Calculated properties

[transition-state theory on ωB97M-V//r2SCAN+rVV10] β-Si3N4(0001) with 6.0 OH and 6.0 NH per nm², etch step (*N)2(*NH)SiF + HF(g) + NH3(g) → (*N)2SiF2···*NH2 + NH3(g) (HF adding across the Si-N back bond (to *NH), with NH3 as the proton's relay), 1.50 nm² cell (remark: r2SCAN+rVV10 missed its lab check on barriers; a lower path may exist; the surface is metastable, as it has a lower form): log10 k_ads→TS (s⁻¹) at 25 °C, adsorbed state as reactant = -16.0, log10 k_ads→TS (s⁻¹) at 250 °C, adsorbed state as reactant = -3.8, log10 k_ads→TS (s⁻¹) at 600 °C, adsorbed state as reactant = 2.8
[PBE0-D3(BJ)//ωB97X-D3(BJ)] gas-phase protolysis Sc(Me-amd)Cp2 + HCl → Sc(Me-amd)CpCl + CpH, Me-amd: N,N'-dimethylacetamidinate (remark: the same calculation in ωB97M-V missed its lab check on transition metals' reaction enthalpies): ΔH_r(T = 298 K) = -30.6 kJ mol⁻¹
[r2SCAN ΔSCF on r2SCAN+rVV10 geometries] bare Ta(110), surface Ta atom (bonded to H and 10 Ta, and to C and Ga of the adsorbate; 0.1 Å above the adsorbate-free surface's top heavy atom) beside reacted GaMe3 (split into CH3Ga (on Ta) and 2 × CH3 (on Ta)), coverage 0.81 per nm² (remark: its lab check passed, but had no case like this; other products may be lower): Ta 4f7/2 core-level binding energy relative to E_F (calibrated against one experimental peak) = 21.97 eV, Ta 4f7/2 core-level shift with respect to the substrate line = 0.41 eV, initial-state Ta 4f7/2 chemical shift referenced to the substrate signal = 0.45 eV, Ta 4f7/2 final-state shift vs. the substrate line = -0.04 eV
[PBE0-D3(BJ)/SMD//B3LYP-D4] the aqueous cleavage of the Ge-O bond of Ge(GeH3)3-OH (a cluster model of germanium) by F⁻, 3 further explicit waters, etchant at 1 mol/L, an alternative to the lowest path found, associative path (remark: this method missed its lab check; rough, as a constrained structure stands in for a saddle): Gibbs free energy barrier at 25 °C (largest rise from the reactants or any preceding minimum) = 89.1 kJ mol⁻¹
[r2SCAN ΔSCF on r2SCAN+rVV10 geometries] amorphous HfO2 with 6.7 OH per nm², surface Hf atom (bonded to 6 O, and to O of the adsorbate; 3.1 Å below the adsorbate-free surface's top heavy atom) beside reacted BuPO3H2 (split into C4H10O3P (on Hf) and H (on O)), coverage 0.42 per nm² (remark: its lab check passed, but had no case like this; one small patch, and a learned potential made the glass; its calibration, in a metal, may not carry over; other products may be lower; less sure for a transition metal in a compound): binding energy E_b of the hafnium 4f7/2 level with respect to the vacuum level of the surface without adsorbates (calibrated to one measured line) = 21.03 eV
[DD-r2SCAN] alpha-quartz SiO2 (P3221), C on Si's site next to a vacancy of O, net spin 1 μB at charge +1 and 0 μB at charge 0, in a metastable form at charge 0 (remark: one charge is never the lowest (negative U); one vibration describes it poorly; such values missed their lab check): S (q = +1, from the q = 0 geometry) = 170, effective phonon energy ħΩ in charge state +1, along the +1/0 configuration coordinate = 21 meV, S (q = 0, from the q = +1 geometry) = 80, effective phonon energy ħΩ in charge state 0, along the +1/0 configuration coordinate = 35 meV, PL band width W(0 K) for hole capture by the 0 state = 0.63 eV
[DD-r2SCAN] zinc oxide, silicon-copper pair (Si_Zn–Cu_Zn), minimum-energy configuration at every charge state (remark: not checked against measurements): relaxation volume for q = +2, E_F at the VBM = 1.1 Å3, relaxation volume in charge state +2 with the Fermi level at the conduction band minimum = 6.1 Å3, slope of defect formation energy vs. (001) biaxial tensile strain, charge state +2, Fermi level at VBM = -78 meV/%, dE_f/dε for uniaxial stress ∥ [100] (ε > 0 in tension, q = +2, E_F = E_VBM, min. over orientations) = -27 meV/%, formation energy change per unit tensile strain under [100] uniaxial stress, highest value over orientations, q = +2, E_F at the valence band maximum = -10 meV/%
[HSE06 ΔSCF on r2SCAN geometries] a-InZnO (In:Zn = 1:2), random atom, defect-free (remark: not checked against measurements; a learned potential made the glass): relative O 1s binding energy (O mean in the defect-free film set to zero), mean across the 6 sites with 3 In + 1 Zn coordination = 0.03 eV, relative O 1s binding energy (O mean in the defect-free film set to zero), mean across the 19 sites with 1 In + 3 Zn coordination = 0.05 eV, mean O 1s core-level binding-energy shift over the 3 sites bonded to 4 Zn (relative to the O mean in the defect-free film) = 0.33 eV, Zn 2p ⟨ΔE_b⟩ over 14 sites (zero at the mean Zn binding energy of the film without defects) = 0.11 eV, XPS binding-energy shift of Zn 2p from the zinc average in the defect-free film (lowest value among 14 sites) = -0.16 eV, Zn 2p core-level binding energy shift relative to the Zn average in the defect-free film (maximum over 14 sites) = 0.69 eV
[HSE06 on r2SCAN geometries] amorphous multicomponent oxide with In, Ga and Zn cations in a mole ratio of 4:1:1, O atom (bonded to 1 In and 3 Zn; 3.80 Å from the defect) at interstitial H (charge -1; as a hydroxyl; nearest metals Zn at 2.5 Å, In at 2.5 Å, In at 2.7 Å, In at 2.8 Å and In at 3.0 Å) (remark: such values missed their lab check; a learned potential made the glass; metals trap two of the electrons, and in HSE06 such forms are almost never as stable as charge +1; includes a lasting rearrangement of the glass): ¹⁷O NMR quadrupolar coupling parameter C_Q = -2.31 MHz
[HSE06 ΔSCF on r2SCAN+rVV10 geometries] Si(100)-(2×1) with two H atoms per dimer, one at each end, Ni atom (in C8H18N2Ni; bonded to H and 2 N, and to 2 Si of the surface) of the adsorbed product of the step Si-H* + Ni(iPr-amd)2 → Si-Ni(iPr-amd)* + HiPr-amd (iPr-amd = N,N'-diisopropylacetamidinato), 0.85 nm⁻² coverage (remark: not checked against measurements; the product may have lower forms; less sure for a transition metal in a compound): ΔBE(Ni 2p3/2) vs. gas-phase Ni(CO)4 (reference Ni bonded to 4 C) = -3.52 eV
[r2SCAN+rVV10] amorphous InGaZnO4 with 6.9 OH per nm², band of the bend of OH bonded to Ga and In (mixed with the torsion of OH bonded to Si; bend of OH bonded to two Zn; the 3rd highest in wavenumber of 5 such; 2 modes per cell) at the reacting site after the step O-SiH2(NEt2)* + H2O → O-SiH2(OH)* + HNEt2 (earlier: SiH2(NEt2)2 binds at O-H and loses NEt2 as HNEt2), 1.2 nm² cell (remark: such values missed their lab check in r2SCAN+rVV10; one small patch, and a learned potential made the glass; the product may have lower forms): intensity-weighted mean harmonic frequency = 864 cm^-1, harmonic band position after H → D exchange = 647 cm^-1
[HSE06 on r2SCAN geometries] a-InZnO (In:Zn = 1:3), Zn atom (bonded to 4 O; 3.47 Å from the defect) at an O vacancy (charge 0; the missing O was bonded to 2 In and 1 Zn; nearest metals Zn at 1.2 Å, In at 1.9 Å, In at 2.1 Å, Zn at 3.2 Å and Zn at 3.4 Å) (remark: such values missed their lab check; a learned potential made the glass): zinc-67 quadrupolar coupling C_Q = 16.0 MHz
[r2SCAN+rVV10] antipolar o-Hf0.5Zr0.5O2 (Pbca) doped with 3.12 cat.% Y and with F on 1.56% of the anion sites, σ = 0, single SQS configuration, Zr16Hf15YO63F: average volume per cation = 33.47 Å3
[r2SCAN] a-GaZnO (Ga:Zn = 1:5), Zn atom (with a share of the trapped electrons; neighbours O at 1.95 and 2.13 Å; H at 1.64 Å; nearest metal Zn at 2.40 Å; 1.6 Å from the defect) at an O vacancy holding one H (charge -1; as H on metal; the missing O was bonded to 1 Ga and 3 Zn; nearest metals Zn at 1.6 Å, Zn at 2.2 Å, Zn at 2.2 Å, Ga at 2.3 Å and Zn at 3.3 Å) (remark: not checked against measurements; a learned potential made the glass; it may ionize in a larger cell; metals trap two of the electrons, and in HSE06 such forms are almost never as stable as charge +1; without the cell's charged background, about 0.2 eV higher per unit of positive charge; with the core hole its sign may differ): Zn 1s binding energy shift without final-state effects, relative to the Zn average in the defect-free film = 1.07 eV, initial-state Zn 1s core-level binding energy shift relative to the same atom in the defect-free structure = 1.04 eV
[ωB97X-D3(BJ)] product-side complex on the gas-phase ligand-exchange pathway from SnCl2 + SiH2I2 to SnClI + SiH2ClI, 2S+1 = 1: Si–Cl separation for the bond created by the reaction = 2.04 Å, Mayer bond order (MBO) of the Si–Cl bond created during the reaction = 1.18
[r2SCAN] missing O atom with N added, near the boundary of amorphous SiO2 on amorphous InGaZnO4, 0.8 angstroms inside the InGaZnO4 (amorphous) from interface 1 (remark: one site in one model; includes a wider rearrangement of the stack; not checked against measurements): energy released on binding a free N atom, with the defect in charge state +1 both before and after = 4.33 eV
[r2SCAN] 4H-silicon carbide, phosphorus-chlorine pair (P_Si–Cl_C), 4H polytype, charge +1, Cs symmetry, atom: the defect's P, with 3 C and 3 Si as neighbours: on-site IFC along the stiffest principal axis (rest of the lattice fixed) = 31.9 eV/Å², on-site force constant along the intermediate principal axis (all other atoms fixed) = 31.5 eV/Å², on-site IFC (softest axis, other atoms fixed) = 17.6 eV/Å²
[a mean-field microkinetic model on r2SCAN+rVV10//rev-vdW-DF2 (worse than guessing on published processes)] IrAl thermal ALD (Ir(acac)3 → Al(C2H5)3) on Al/Ir-terminated IrAl(110), doses: 10 Pa for 2 s then 100 Pa for 10 s, with 5 s purges, acac: acetylacetonate (remark: this model missed its lab check; the model has no sink for the precursor's carbon, so any that stays limits growth; no growth of IrAl, with solid Al2O3 favoured; that may be false, as this functional puts deposition too far uphill; not yet steady): net Al growth per cycle at 300 °C = 0.044 atoms/nm²
[r2SCAN+rVV10] beta-PbF2 (111), ligand transfer F* + SiHCl(CH3)2 → Cl* + SiHF(CH3)2, which hands Cl to a top Pb atom (originally bonded to 7 F), in-plane supercell area: 1.35 nm2 (remark: not checked against measurements; may include a rearrangement of the surface; other bonds change too): reaction energy from the separated reactants to the separated products = -0.87 eV, product desorption energy = 0.34 eV
[HSE06] gallium nitride, vacancy-beryllium pair (V_Ga–Be_Ga), minimum-energy configuration at every charge state (remark: the pair may not be bound; not checked against measurements): relaxation volume for q = -3, E_F at the VBM = -2.1 Å3, relaxation volume in charge state -3 with the Fermi level at the conduction band minimum = -20.4 Å3, slope of defect formation energy vs. (001) biaxial tensile strain, charge state -3, Fermi level at VBM = 94 meV/%, dE_f/dε for uniaxial stress ∥ [100] (ε > 0 in tension, q = -3, E_F = E_VBM, min. over orientations) = 20 meV/%, formation energy change per unit tensile strain under [100] uniaxial stress, highest value over orientations, q = -3, E_F at the valence band maximum = 45 meV/%
[HSE06] Pb2ZrTiO6 (R3m), Li on Zr's site (remark: a lower state may be missing; the host's gap is unsure): (3+/+) transition level above the valence band = 0.36 eV, (3+/+) transition level below the conduction band = 3.56 eV
[harmonic transition-state theory on optB88-vdW//rev-vdW-DF2] H2O2* → 2 OH* on acac-precovered Mo(110) (2.3 acac/nm²), 1.75 nm² cell, acac: acetylacetonate (remark: the same calculation in rev-vdW-DF2 missed its lab check on clean surfaces' barriers; the layer rearranges into a lower form than its reference; the layer has a lower arrangement that the search missed; no saddle, as the path falls straight to the products; may be too fast, as any rise to the separated fragments isn't counted; a reactant or product has no intact minimum): log10 of the reverse rate constant in s⁻¹ at 300 °C, per site at unit coverages = -29.6
[r2SCAN] amorphous multicomponent oxide with In, Ga and Zn cations in a mole ratio of 5:1:6, Ga atom (bonded to 4 O; 3.55 Å from the defect) at an O vacancy with one H 2.6 Å away (charge -1; as H on metal; the missing O was bonded to 2 In and 2 Zn; the metals nearest to the vacant site are In at 1.6 Å, In at 1.9 Å, Zn at 2.6 Å, Zn at 2.7 Å and Zn at 2.9 Å) (remark: such values missed their lab check; a learned potential made the glass; it may ionize in a larger cell; metals trap two of the electrons, and in HSE06 such forms are almost never as stable as charge +1): gallium-71 quadrupolar coupling C_Q = -11.7 MHz, η (EFG) = 0.84
[r2SCAN-D4//ωB97X-D3(BJ)] gas-phase ion-pair formation e⁻ + Zr(SiMe3)(OMe)3 → Zr(SiMe3)(OMe)2⁺ (rearranged) + OCH3⁻ + e⁻ (remark: not checked against measurements): thermodynamic threshold (T = 0 K) = 8.85 eV
[a mean-field microkinetic model on rev-vdW-DF2 (worse than guessing on published processes)] thermal ALD of Ru on Ru(10-11) from Ru(PhEt)(chd), then O3, doses: 10 Pa for 2 s then 100 Pa for 10 s, with 5 s purges, PhEt: ethylbenzene, chd: 1,3-cyclohexadiene (remark: this model missed its lab check; the model has no sink for the precursor's carbon, so any that stays limits growth; no sign that the precursor is stable; saturation is unsure, as dense layers rebuild the surface; rests on which adsorbates are assumed to crowd each other; the precursor may go on decomposing, so the real window may end far lower; the film may be impure): highest temperature of the ALD window, scanned from 50 to 400 °C = 400 °C
[r2SCAN+rVV10] antipolar orthorhombic (Pbca) Hf0.5Zr0.5O2 with Mg on 3.12% of the cation sites and compensating vacancies on 1.56% of the O sites, clamped to the polar phase's (001) plane at +1% biaxial strain, in its own lowest orientation, one quasi-random Zr16Hf15MgO63 cell (remark: not checked against measurements): computed E_g (counting any defect levels) = 4.31 eV
[r2SCAN] H_i in an Ru(0001)/a-HfO2/Ru(0001) stack, 4.2 Å from the electrode surface plane at interface 1, inside amorphous HfO2, 10.5×10¹³ cm⁻² (remark: one site in one model; another charge is nearly as low): Bader electron transfer from the defect to the electrode = 0.39, q_B(H), the net Bader charge = 0.59 e, nearest-neighbour distance of the H atom (H–O) = 0.970 Å
[transition-state theory on r2SCAN+rVV10] unpassivated MgO(100) surface, etch step CF4(g) → CF3 (on 1 Mg and 1 O) + F (on 1 Mg), with the surface's Mg-O parted (CF4 breaking its C-F bond), lateral cell size: 1.41 nm² (remark: not checked against measurements; a lower path may exist): log10 of the reaction rate per free site in s⁻¹ from the gas phase at 1 Torr and 25 °C = -31.1, log10 of the reaction rate per free site in s⁻¹ from the gas phase at 1 Torr and 250 °C = -17.0, log10 of the reaction rate per free site in s⁻¹ from the gas phase at 1 Torr and 600 °C = -9.3, log10 of the elementary-step rate constant in s⁻¹ from the adsorbed state at T = 25 °C = -24.8, log10 of the elementary-step rate constant in s⁻¹ from the adsorbed state at T = 250 °C = -9.1, log10 of the elementary-step rate constant in s⁻¹ from the adsorbed state at T = 600 °C = -0.7
[PBEsol on HSE06 geometries] gallium phosphide, vacancy-magnesium pair (V_P–Mg_Ga), charge -3, spin 1/2, about Cs symmetry, nucleus: P with 4 Ga at 2.33 to 2.43 Å, 2.43 Å from the atom with the most spin, mean of 2 alike: net unpaired spin inside the atomic Voronoi polyhedron = 0.029 electrons
[r2SCAN] excess Co atom in non-crystalline HfAl2O5, total charge +2, sample mean over the set of cells (remark: a learned potential made the glass): Bader charge of Co at the highest-energy point of the migration path = 1.25 e, total magnetization at the diffusion saddle point = 3 μ_B, nearest-neighbor distance of Co at the transition state of migration = 1.81 Å, network deformation energy of the glass in the activated state of the diffusion hop = 3.74 eV
[PBEsol on HSE06 geometries] wurtzite AlN (P63mc), Be on Al's site next to Si on Al's site, charge +1, spin 1/2, about Cs symmetry, nucleus: Be with 3 N at 1.70 to 1.78 Å, part of the defect, 2.59 Å from the atom with the most spin: A_iso(⁹Be) = -0.36 MHz, dipolar hyperfine coupling constant T of ⁹Be (A∥ = a_iso + 2T) = -0.45 MHz, C_Q(⁹Be) = 1.89 MHz, net unpaired spin inside the atomic Voronoi polyhedron = 0.011 electrons
[a mean-field microkinetic model on optB88-vdW//rev-vdW-DF2 (worse than guessing on published processes)] Ir(C2H4)2(acac)/purge/O3/purge cycle for thermal ALD of Ir on Ir(211), doses: 10 Pa for 2 s then 100 Pa for 10 s, with 5 s purges, acac: acetylacetonate (remark: this model missed its lab check; every site acts as a step edge in the model; the model has no sink for the precursor's carbon, so any that stays limits growth; crowding rests on a rough rule; self-limited growth; the outcome rests on a by-product's vapour pressure, which is very unsure): net Ir growth per cycle at 400 °C = 1.2 atoms/nm²